{"compound": "NaCl-type barium monoxide", "system": "Zr_{Ba} defect, 1 in 16", "method": "r2SCAN", "ΔE_sub [eV]": 0.1}
{"compound": "CuAgIn4Sb2Se4", "space_group": "C222", "method": "HSE12s", "remark": "doubtful: it includes the strain energy of another functional's geometry", "CuIn2SbSe2–AgIn2SbSe2 mixing energy (I-4m2 endmembers as reference) [meV/atom]": 0.275}
{"compound": "SrZnB2O5", "space_group": "C2", "system": "neutral v_{O} defect (site 3 of 3), 27-atom cell, from the pure elements", "method": "r2SCAN", "ΔEf [eV]": 5.4}
{"compound": "LaZnRhGe2", "space_group": "I-4m2", "method": "HSE06", "remark": "doubtful: it includes the strain energy of another functional's geometry", "E_f [eV atom⁻¹]": -0.8}